DFT results

hybrid DFT (HSE06) run on CaRhGa3 (I4mm), (100) surface, 8.4 Å film (remark: doubtful: it includes the strain energy of another functional's geometry) finished: specific surface energy = 0.90 J m⁻²
hybrid DFT (HSE06) run on tetragonal RbK2H2F (I4/mmm, No. 139), (110)-oriented surface, 5.6 Å thick layer finished: specific surface energy = 0.14 J m⁻²
PET-OMAD-S (machine-learned potential) run on tetragonal Hg3SeTe2 (I-4m2, No. 119), (100)-oriented surface, 4.5 Å thick layer finished: specific surface energy = 0.14 J m⁻²
hybrid DFT (HSE06) run on orthorhombic Sr2Cu (Pnma, No. 62), (010)-oriented surface, 4.3 Å thick layer (remark: doubtful: it includes the strain energy of another functional's geometry) finished: specific surface energy = 0.49 J m⁻²
DFT (r2SCAN) run on orthorhombic InGa2Sb3 (C2221, No. 20), (010)-oriented surface, 9.4 Å thick layer (remark: doubtful: it includes the strain energy of another functional's geometry) finished: specific surface energy = 0.27 J m⁻²
DFT (PBEsol) run on trigonal Mg2CdHgTe4 (P3m1, No. 156), (11-20)-oriented surface, 9.2 Å thick layer finished: specific surface energy = 0.25 J m⁻²
DFT (r2SCAN) run on tetragonal CuAu5Sn4 (I4, No. 79), (110)-oriented surface, 11.8 Å thick layer finished: specific surface energy = 0.52 J m⁻²
hybrid DFT (HSE06) run on RhCu3 (I4/mmm), (100) surface, 7.3 Å film (remark: doubtful: it includes the strain energy of another functional's geometry) finished: specific surface energy = 1.65 J m⁻²